Calculated properties

Within GGA-PBEsol, ZrRuPdSi2 [I-4m2] is found to have an energy of formation of -0.83 eV/atom. Within r²SCAN, MgSnSSe [C2/m] is found to have an energy of formation of -0.93 eV/atom. AlB2P2Sb [P3m1] was studied in PET-OMat-S (machine-learned potential), where its energy of formation equals 0.00 eV/atom. Within r²SCAN, Rb2NaRhH6 [P-3m1] is found to have an energy of formation of -0.41 eV/atom.